Calculated properties

At the GW (G0W0 from r2SCAN) level, the magnesium zinc phosphide MgZn2P2 [P-3m1, trigonal] shows a calculated energy band gap of 1.39 eV.

According to r2SCAN+rVV10, C20H14F2 [P21/c, monoclinic] has a calculated energy band gap of 2.53 eV.

According to r2SCAN, the Sr-Zn-Ga-Sn compound SrZn2GaSn [I4mm, tetragonal] has a calculated energy band gap of 0.00 eV.

At the r2SCAN level, Na4UO2(CO3)3 [P-3c1] shows a calculated energy band gap of 2.61 eV.

According to r2SCAN, the In-Sn-Bi compound In5Sn2Bi [Pbam, orthorhombic] has a calculated energy band gap of 0.00 eV.

At the HSE06 level, the barium platinum selenide Ba3PtSe2 [Immm, orthorhombic] shows a calculated energy band gap of 2.64 eV.

At the HSE06 level, the lanthanum iridium palladium germanide LaIrPdGe2 [P4/nmm, tetragonal] shows a calculated energy band gap of 0.00 eV.

At the HSE06 level, Fe3V2P6O24Te [P1] shows a calculated energy band gap of 0.65 eV.

According to HSE06, the barium calcium magnesium arsenide BaCaMgAs2 [Cmc21, orthorhombic] has a calculated energy band gap of 1.22 eV.

At the HSE06 level, KLuSe2O8 [R-3, rhombohedral] shows a calculated energy band gap of 6.00 eV.

At the HSE06 level, the magnesium cobalt oxide Mg3Co2O7 [Cmc21, orthorhombic] shows a calculated energy band gap of 1.60 eV.

According to r2SCAN+rVV10, the cesium lanthanum manganese sulfide CsLaMnS3 [Cmcm, orthorhombic] has a calculated energy band gap of 2.03 eV.

At the HSE06 level, the lithium strontium manganese bromide Li2SrMnBr6 [R3, rhombohedral] shows a calculated energy band gap of 5.08 eV.

According to HSE06, α-AlCaF5 [C2/c, monoclinic] has a calculated energy band gap of 9.63 eV.

According to HSE06, CsTlMoCl6 [P312] has a calculated energy band gap of 1.22 eV.

According to GW (G0W0 from r2SCAN), monoclinic Y2O3 [C2/m, monoclinic] has a calculated energy band gap of 6.25 eV. Experiment gives Y2O3 (Ia-3) a band gap of 5.6 eV (approximate).

At the r2SCAN level, the Sr-Ir-Au compound Sr5IrAu [C2/c, monoclinic] shows a calculated energy band gap of 0.00 eV.

According to r2SCAN, the Ca-Pd-Zn compound CaPdZn2 [Cmcm, orthorhombic] has a calculated energy band gap of 0.00 eV.

At the HSE06 level, the sodium plutonium fluoride NaPuF4 [P4/mmm, tetragonal] shows a calculated energy band gap of 3.51 eV.

At the r2SCAN level, Lu5Si3O [I4/mcm, tetragonal] shows a calculated energy band gap of 0.00 eV.

According to r2SCAN, Sc3C2F [Immm] has a calculated energy band gap of 0.00 eV.

According to HSE06, the thallium iron palladium chloride TlFe2PdCl8 [C2/m, monoclinic] has a calculated energy band gap of 1.56 eV.

According to r2SCAN, Rh2TiS4 [C2/m] has a calculated energy band gap of 0.00 eV.

According to r2SCAN, the Zr-Ni-Al compound ZrNiAl [P-62m, hexagonal] has a calculated energy band gap of 0.00 eV.

At the HSE06 level, Rb2Cu2ThS4 [C2/m] shows a calculated energy band gap of 1.98 eV.

At the HSE06 level, the barium yttrium molybdenum oxide Ba3YMo2O9 [Cm, monoclinic] shows a calculated energy band gap of 1.46 eV.

According to r2SCAN, the Hf-Pd-In compound Hf4Pd2In5 [P2/m, monoclinic] has a calculated energy band gap of 0.00 eV.

At the HSE06 level, the yttrium bismuth selenide Y3BiSe2 [P-3m1, trigonal] shows a calculated energy band gap of 0.00 eV.

According to HSE06, the niobium oxide Nb2O5 [P-1, triclinic] has a calculated energy band gap of 3.76 eV. In experiments on Nb2O5 (amorphous), the band gap is 3.4 eV.

According to HSE06, the nickel cobalt selenide NiCo5Se8 [F-43m, cubic] has a calculated energy band gap of 0.00 eV.

At the HSE06 level, Cs2NpBr4F2 [C2/m] shows a calculated energy band gap of 3.18 eV.

According to HSE06, ordered Hg0.5Cd0.5S [Pmn21, orthorhombic] has a calculated energy band gap of 1.24 eV.